DFT results

Task: estimate the r2SCAN+SOC result for Pd2AgCu3 (space group I4/mmm) (I4/mmm order with 56% unlike pairs) (remark: doubtful: it includes the strain energy of another functional's geometry).
Answer: configurational energy (P4/mmm ordering taken as zero) -6.321 meV/atom

Task: estimate the r2SCAN meta-GGA result for Zr4TiS5 (space group C2/m).
Answer: average S-site bond length (first coordination sphere) 2.546 Å

Task: estimate the r2SCAN+D3(BJ) result for C12H32N2S9 (space group C2) (remark: without LO-TO splitting).
Answer: highest optical phonon frequency at Γ 3400 cm⁻¹

Task: estimate the HSE06 hybrid DFT result for Fe2Co7Pt3 (space group Cm) (remark: doubtful: it includes the strain energy of another functional's geometry).
Answer: formation energy per atom -0.21 eV per atom

Task: estimate the DFT-LDA result for RhNiAl2 (space group Pmma) (remark: doubtful: it includes the strain energy of another functional's geometry).
Answer: formation energy per atom -0.89 eV per atom

Q: What does r2SCAN meta-GGA give for Al7As4Sb3 (space group R3) (+1.6% uniaxial strain along [0001])?
A: The mean atomic volume is 25.8 Å³ per atom.

Q: What does HSE06 hybrid DFT give for AgY3As2Te2 (space group P-4m2)?
A: The calculated band gap is 1.68 eV.

Task: estimate the r2SCAN meta-GGA result for Hf3Ru4N7 (space group C2/m).
Answer: density 11.60 g cm⁻³, average distance from each atom to its closest neighbor 2.106 Å, a-axis length 10.11 Å, b-axis length 3.241 Å, lattice parameter c 9.214 Å and β angle of the conventional unit cell 100.1 deg

Q: What does HSE12 give for MoRu2Ni (space group P4/mmm)?
A: The mean atomic volume is 12.9 Å³ per atom.

Task: estimate the TM result for Ti2ZnBr4 (space group C2/m) (remark: doubtful: it includes the strain energy of another functional's geometry).
Answer: formation energy per atom -0.96 eV per atom

Q: What does PET-OMat-S (machine-learned potential) give for LiSbSe2 (space group R-3m)?
A: The single-crystal elastic constant C44 is 19.29 GPa, the Poisson's ratio (Voigt–Reuss–Hill average) is 0.261, the polycrystalline longitudinal sound velocity is 3.678 km s⁻¹, the transverse sound velocity v_t of the polycrystalline aggregate is 2.093 km s⁻¹ and the Debye temperature (elastic) is 241.8 K.

Task: estimate the r2SCAN meta-GGA result for TiNbMo5 (space group Fmm2).
Answer: calculated band gap 0.00 eV

Task: estimate the HSE06 hybrid DFT result for beta-Mn2V2O7 (space group C2/m) (-2.4% biaxial strain in the (001) plane, other dimensions held) (remark: without LO-TO splitting).
Answer: highest optical phonon frequency at Γ 944 cm⁻¹

Q: What does HSE06 hybrid DFT give for LiNCO (space group R3m)?
A: The calculated band gap is 6.20 eV.

Task: estimate the HSE06+D3 result for C4O2Se4 (space group P21/c).
Answer: mean atomic volume 20.4 Å³ per atom

Task: estimate the HSE12s result for Tl2SiS3 (space group C2/m).
Answer: calculated band gap 2.72 eV
In the lab, Tl2SiS3 (P-1) shows a band gap of 2.6 eV.